Simulation summary

Formula  Space group  System  Functional  Remark  Result
aqueous cleavage of the Si-O bond of Si(OH)3-OB(OH)3⁻ (a cluster model of borosilicate glass) by OH⁻ with N(CH3)4⁺  -  3 further explicit waters, etchant at 1 mol/L, its parts already together, associative path  PBE0-D3(BJ)/SMD//B3LYP-D4  this method missed its lab check  Gibbs free energy barrier at 25 °C (largest rise from the reactants or any preceding minimum) 73.7 kJ/mol; log10 k (Eyring, per bond, k in s⁻¹, 25 °C, 1 M preassociated etchant) -0.1
dissociation of adsorbed MoF₆ into adsorbed MoF₅ and F on CH₃-precovered Mo(110) (3.6 CH₃ per nm²)  -  1.12 nm² cell  optB88-vdW//rev-vdW-DF2  the same calculation in rev-vdW-DF2 missed its lab check on clean surfaces' barriers; the saddle is mainly another motion than the bond's breaking; the clean surface's value is doubtful; further bonds break past the saddle  change in apparent activation energy relative to the clean surface, both measured from the gas phase -0.27 eV
monoclinic HfO₂ of space group P21/c doped with Y (12.5% of cation sites) and Ge (6.25% of cation sites), compensated by vacancies on 3.12% of O sites  -  stress-free, one quasi-random Hf26Y4Ge2O62 cell  LDA  -  mean static dielectric constant at fixed strain 16.9; minimum principal static dielectric constant (clamped, constant strain) 14.4; intermediate principal static dielectric constant at constant strain 17.5; greatest principal value of the static relative permittivity tensor at zero strain change 18.8
gaseous GeH3F  -  name: fluorogermane  binary-encounter-Bethe (BEB) theory on G0W0 levels//ωB97X-D3(BJ)  not checked against measurements  Maxwellian EII rate coefficient at kT_e = 2 eV 4.6e-17 m³/s; Maxwellian EII rate coefficient at kT_e = 3 eV 5.7e-16 m³/s; Maxwellian EII rate coefficient at kT_e = 5 eV 5e-15 m³/s; Maxwellian EII rate coefficient at kT_e = 10 eV 3.1e-14 m³/s
bare rhodium (111) substrate  -  band of the Al-Cl stretch of Cl bonded to Al (one mode per cell) at the reacting site after the step AlCl3 → AlCl2* + Cl*, 1.0 nm² cell  rev-vdW-DF2  not checked against measurements; the product may have lower forms  IR band intensity per simulation cell (electric field along the surface normal) 48 km/mol
Mg1 O1  Fm-3m  vacancy–Sc complex (V_O–Sc_Mg), charge +1, atom: O with 1 Sc at 2.10 Å and 5 Mg at 2.13 to 2.14 Å, 2.1 Å from the defect  HSE06 ΔSCF on r2SCAN geometries  such values missed their lab check  O 1s core-level binding energy shift from the defect-free crystal 0.63 eV
otherwise H-covered InN(0001)  -  reaction CH3* + H* → CH4(g) (recombinative desorption) at two neighbouring top atoms (In-CH3 and In-H), H on three top atoms in four, 1.30 nm² cell  HSE06-D3(BJ)//r2SCAN+rVV10  r2SCAN+rVV10 missed its lab check on barriers; its electronic state is in doubt  reverse reaction barrier relative to the adsorbed product state 1.62 eV
amorphous In-Ga-Zn oxide (In:Ga:Zn = 4:1:1)  -  O atom (bonded to 4 In; 2.76 Å from the defect) at two interstitial H from a split H2 (charge 0; as one H on metal and a hydroxyl; the metals nearest to either H are In at 1.8 Å, In at 2.6 Å, In at 2.6 Å, In at 2.6 Å and In at 2.7 Å)  HSE06 on r2SCAN geometries  such values missed their lab check; a learned potential made the glass; the sign means little, as η is near 1  nuclear quadrupole coupling constant C_Q of ¹⁷O -3.80 MHz
SiO₂/Si₃N₄ interface  -  N atom (bonded to 3 Si at 1.68 to 1.77 Å; bonded to the added Si; 6.5 Å into the amorphous Si3N4 from the other interface) at interstitial Si (charge 0; 6.6 Å into the amorphous Si3N4 from the interface) in a stack  HSE06  one small model of the interface; includes a wider rearrangement of the stack; a bond of the stack has broken  net charge on N from ground-state IAO population analysis -1.12 e
gas-phase dissociation Ti(OMe)4(SMe2)⁺ → Ti(OMe)3(SMe2) + OCH3⁺ (rearranged)  -  -  ωB97M-V//ωB97X-D3(BJ)  not checked against measurements  dissociation energy at 0 K 3.27 eV
In-Zn-O in the amorphous phase (In:Zn at. ratio 1:2)  -  O atom (of a hydroxyl; neighbours Zn at 2.07 Å (which has 5 O), In at 2.25 Å (5 O), In at 2.26 Å (4 O); H at 0.993 Å; 0.99 Å from the defect) at interstitial H (charge -1; as a hydroxyl; nearest metals Zn at 2.4 Å, Zn at 2.4 Å, Zn at 2.4 Å, Zn at 2.4 Å and In at 2.5 Å)  LAK ΔSCF on r2SCAN geometries  a learned potential made the glass; it may ionize in a larger cell; metals trap two of the electrons, and in HSE06 such forms are almost never as stable as charge +1; without the cell's charged background, about 0.2 eV higher per unit of positive charge  O 1s core-level binding energy shift relative to the O average in the defect-free film 1.45 eV
hydroxylated monoclinic HfO2(001), with 7.6 bridging OH per nm²  -  reaction O-H* + AlEt3 → O-AlEt2* + C2H6 (first ligand exchange), 1.06 nm² cell  HSE06-D3(BJ)//r2SCAN+rVV10  r2SCAN+rVV10 missed its lab check on barriers  Ea (from the adsorbed state) 0.35 eV; E(TS) − E(separated reactants) -1.73 eV; reverse barrier height measured from the adsorbed product state 1.05 eV; overall barrier for reaction and desorption, taken as the largest uphill energy difference from any earlier to any later state 0.35 eV
Ga1 N1  P6₃mc  substitutional F on the N site at a pure-edge threading dislocation (b = a), Burgers vector 1/3⟨11-20⟩, line along [0001], glide plane (1-100), core structure: 8 ring, one defect per 10.4 Å of line  HSE06 on r2SCAN geometries  not checked against measurements  lowest-formation-energy charge state in the dislocation core, EF at midgap 0.00 e; most stable charge state in the bulk with the Fermi level at mid-gap 2 e; ε(+2/+1) − E_VBM,bulk at the core 1.34 eV; ε(+1/0) − E_VBM,bulk at the core 1.44 eV; ε(0/-2) − E_VBM,bulk at the core 2.22 eV; charge transition level ε(+2/0) in the bulk, relative to the VBM 2.68 eV
ordered Hf₀.₅Zr₀.₅O₂  Pc  Ti–Ga complex (Ti_Hf–Ga_Hf), an ordered alloy, in its lowest form at each charge  HSE06  the pair may not be bound; the supercell may bias an open shell's anisotropy; not checked against measurements  ε(-2/-3) − E_VBM at ΔV/V = -1.5% (hydrostatic) 5.314 eV; ε(-2/-3) − E_VBM at ΔV/V = +1.5% (hydrostatic) 5.137 eV; (-2/-3) charge transition level above the VBM at -2% biaxial strain in the (001) plane 5.390 eV; (-2/-3) charge transition level above the VBM at +2% biaxial strain in the (001) plane 5.132 eV; CTL (-2/-3) referenced to the valence band edge at -1% strain, uniaxial loading along [100] 5.211 eV; CTL (-2/-3) referenced to the valence band edge at +1% strain, uniaxial loading along [100] 5.229 eV
In-Ga-O in the amorphous phase (In:Ga at. ratio 1:1)  -  O atom (bonded to 3 In and 1 Ga at 2.02 to 2.33 Å), defect-free, quenched sample 6  r2SCAN with semicore states  such values missed their lab check; a learned potential made the glass  nuclear quadrupole coupling constant C_Q of ¹⁷O 2.06 MHz
Si2H6 adsorbed on Si-terminated tetragonal WSi2(112) precovered with 16.9 F per nm²  -  1.24 nm² cell  rev-vdW-DF2  this method missed its lab check on clean surfaces; the surface itself rearranges; the layer rearranges into a lower form than its reference; the layer has a lower arrangement that the search missed; may include a further rebuilding of the surface  adsorption energy E_ads (negative = bound) -0.33 eV; change in adsorption energy relative to the clean surface (positive = weaker binding) 0.06 eV
the reaction MoOBr* → MoO* + Br* on Si-terminated Mo5Si3(110)  -  -  harmonic transition-state theory on optB88-vdW//rev-vdW-DF2  the same calculation in rev-vdW-DF2 missed its lab check on barriers; the barrier may be too low, as DFT didn't follow the whole path  log10(kf/s⁻¹) at 200 °C 0.6; log10(kf/s⁻¹) at 300 °C 2.9; log10(kf/s⁻¹) at 400 °C 4.4; common logarithm of the rate constant of the back reaction in s⁻¹ per site, at 300 °C and unit coverages 3.8
α-Al₂O₃  R-3c  Au-for-Al substitution, charge 0, spin 1, about C3 symmetry, nucleus: O with 3 Al at 1.84 to 2.00 Å and 1 Au at 2.16 Å, 2.16 Å from the atom with the most spin, mean of 3 alike  PBEsol on HSE06 geometries  -  ¹⁷O hyperfine coupling (Axx + Ayy + Azz)/3 -32.4 MHz; A_dip(¹⁷O) (A∥ = A_iso + 2A_dip) -14.7 MHz; ¹⁷O quadrupole coupling constant 2.70 MHz; spin-up minus spin-down electron count in the atom's Voronoi cell 0.172 electrons
Ir1 O2  P4₂/mnm  Sn-for-O substitution  r2SCAN  -  net Bader charge of tin 1.77 e; μ(Sn) 0 μ_B; defect relaxation volume 15.4 Å^3; d_min(Sn-O) 2.03 Å; d_min(Sn-Ir) 2.42 Å
product complex (PC) for the ligand exchange GaH₂(CH₃)(g) + AlH₃(g) → GaH₃(g) + AlH₂(CH₃)(g)  -  singlet  PW6B95-D3(BJ)//ωB97X-D3(BJ)  not checked against measurements  ΔH(298 K) relative to separated reactants -142.5 kJ/mol
hydroxylated anatase TiO₂(001) surface (4.7 terminal OH/nm²)  -  surface Ti atom (bonded to 6 O; 1.4 Å below the adsorbate-free surface's top heavy atom) beside the adsorbed product of the step O-Ti(OEt)3* + H2O → O-Ti(OH)(OEt)2* + EtOH (earlier: Ti(OEt)4 monomer binds at O-H and loses OEt as EtOH), coverage 0.78 per nm²  HSE06 ΔSCF on r2SCAN+rVV10 geometries  its lab check passed, but had no case like this; the real surface's full reconstruction is left out; the product may have lower forms; less sure for a transition metal in a compound  XPS chemical shift of Ti 2p3/2 from the substrate component -0.49 eV
cleavage of CH₂C(CH₂)N* into CH₂C(CH)N* and H* on Al/Cu-terminated η2-CuAl(001) (setting with b shortest and a longest)  -  -  harmonic transition-state theory on optB88-vdW//rev-vdW-DF2  the same calculation in rev-vdW-DF2 missed its lab check on barriers; the surface itself rearranges  common logarithm of the rate constant of the back reaction in s⁻¹ per site, at 300 °C and unit coverages 4.4
hydroxylated monoclinic ZrO2(-111), with 4.5 bridging OH per nm²  -  surface Zr atom (bonded to 6 O; 1.3 Å below the adsorbate-free surface's top heavy atom) beside intact adsorbed GaMe3, coverage 0.75 per nm²  PBEsol ΔSCF on r2SCAN+rVV10 geometries  its lab check passed, but had no case like this; its calibration, in a metal, may not carry over; a bond of the surface opens; less sure, as electrons probably drifted into a level that the hole pulls down; less sure for a transition metal in a compound  BE(Zr 3d5/2) relative to E_vac of the surface prior to adsorption (single-line experimental calibration) 186.11 eV
bare Pd(111) slab  -  C atom (in C5O5W; bonded to O and W, and to Pd of the surface; one of 3 alike) of reacted W(CO)6 (split into C5O5W (on Pd) and CO (on Pd)), coverage 0.95 per nm²  r2SCAN ΔSCF on r2SCAN+rVV10 geometries  its lab check passed, but had no case like this; other products may be lower  C 1s core-level binding energy relative to EF (calibrated against one experimental peak) 285.45 eV
beta-Ga₂O₃  -  vacancy–Mg complex (V_Ga–Mg_Ga), on the Ga site with 4 O neighbours at a mean 1.84 Å and the Ga site with 6 O neighbours at a mean 2.00 Å, net spin 2 μB at charge -2 and 1 μB at charge -3, in a metastable form at charge -3  r2SCAN  the pair isn't bound at some charges; its two charges lie on unlike sites; such values missed their lab check  lattice relaxation energy in charge state -2, starting from the relaxed structure of charge state -3 0.93 eV; Huang–Rhys factor on the q = -2 potential energy surface, starting from the q = -3 structure 22; effective phonon energy ħΩ in charge state -2, along the -2/-3 configuration coordinate 34 meV; lattice relaxation energy in charge state -3, starting from the relaxed structure of charge state -2 1.00 eV; Huang–Rhys factor on the q = -3 potential energy surface, starting from the q = -2 structure 22; effective phonon energy ħΩ in charge state -3, along the -2/-3 configuration coordinate 39 meV
alpha-quartz SiO₂  -  F interstitial defect, net spin 0 μB at charge +1 and 1 μB at charge 0, in a metastable form at charge 0  DD-r2SCAN + one-dimensional multiphonon theory with HSE06 coupling  the same atoms are lower as another defect; a lower electronic state was found; other routes probably dominate; such values missed their lab check badly, and real capture can be far faster  direct MPE electron capture cross section at 300 K (initial charge +1) 1.3e-17 cm²
hydrolytic Nb–N bond cleavage with H₃O⁺ in acidic aqueous solution (oxidised niobium nitride surface modelled as a NbO(OH)₂-NHNbO(OH)₂ cluster)  -  3 further explicit waters, etchant at 1 mol/L, hydrolysis  PBE0-D3(BJ)/SMD//B3LYP-D4  this method missed its lab check; the change with temperature is unreliable; the metal has fewer neighbors than in many solids, so may react far more easily than its film; the metal may hold too few waters; ωB97M-V's barriers on metals are below measured ones; forms with a further bridge, which can be much lower, were left out  decadic logarithm of the Eyring–Polanyi rate per bond in s⁻¹ at 80 °C with etchant at 1 mol dm⁻³ 9.8; decadic logarithm of the Eyring–Polanyi rate per bond in s⁻¹ at 160 °C with etchant at 1 mol dm⁻³ 10.6
gas-phase oxidative addition Ir(EtCp)(CO) + CH3CH2I → Ir(C2H5)(EtCp)I(CO)  -  -  ωB97X-D3(BJ)  -  entropy of activation at 298 K with respect to the free reactants (singlet channel, 1 bar standard state) -199.1 J/(mol K); zero-point energy of the singlet transition state relative to the separated reactants 0.6 kJ/mol
In-Zn-O in the amorphous phase (In:Zn at. ratio 5:1)  -  In atom (bonded to 6 O; to 5 O without the defect; 2.82 Å from the defect) at interstitial H (charge +1; as a hydroxyl; nearest metals In at 2.7 Å, Zn at 2.7 Å, In at 2.8 Å, In at 2.9 Å and In at 3.2 Å)  HSE06 on r2SCAN geometries  such values missed their lab check, which had only other elements; a learned potential made the glass; includes a lasting rearrangement of the glass  QCC C_Q for In-115 356 MHz
Ga1 In1 O4 Zn1  P2/m  Re-for-Ga substitution, Ga and Zn ordered in rows, charge +2, spin 1, about Cs symmetry, nucleus: O with 1 Re at 1.81 Å and 2 Zn at 2.08 Å, 1.81 Å from the atom with the most spin  r2SCAN on HSE06 geometries  in a test radical the isotropic part was over 25% off the all-electron value  ¹⁷O hyperfine coupling (Axx + Ayy + Azz)/3 -7.69 MHz; A_dip(¹⁷O) (A∥ = A_iso + 2A_dip) -10.2 MHz
N4 Si3  -  PKA on the N sublattice, β-Si3N4 structure, on a threefold axis, bonded to 3 Si, 182-atom cell at 0 K, kicked about 3° off [10-10], 6° from pointing at a bonded neighbour, on a line that passes 0.2 Å from the Si atom 1.7 Å ahead, one trajectory after a recoil of 46.9 eV  r2SCAN molecular dynamics  -  distance of the primary knock-on atom (PKA) from its initial position at 294.29 fs 2.02 Å
amorphous In-Ga-Zn oxide (In:Ga:Zn = 3:1:1)  -  18 non-hydroxyl O atoms (those within 4 Å of the defect) at an O vacancy holding two H (charge +2; as one H on metal and a hydroxyl; the missing O was bonded to 2 In and 1 Ga; nearest metals Ga at 1.7 Å, In at 2.3 Å, In at 2.9 Å, In at 3.3 Å and Zn at 3.4 Å)  r2SCAN  not checked against measurements; a learned potential made the glass; includes a lasting rearrangement of the glass; without the cell's charged background, about 0.2 eV higher per unit of positive charge  mean initial-state O 1s core-level shift (CLS) in binding energy vs. the same atoms without the defect 0.25 eV